formula  system  functional  result
cubic In2O3  substitutional Os on the In site, S = 3/2 center of charge +2 and roughly S6 symmetry, on the In site coordinated by 6 O at 2.18 Å on average  HSE  summed spin population Σρ(In) 0.09 electrons; summed spin population Σρ(O) 0.78 electrons; summed spin population Σρ(Os) 2.13 electrons
ZB InP  substitutional N on the P site paired with substitutional O on the P site, 0 charge state, S = 1/2, symmetry close to Cs  r2SCAN on HSE06 geometries  summed spin population Σρ(In) 0.48 electrons; summed spin population Σρ(N) 0.09 electrons; summed spin population Σρ(O) 0.08 electrons; summed spin population Σρ(P) 0.35 electrons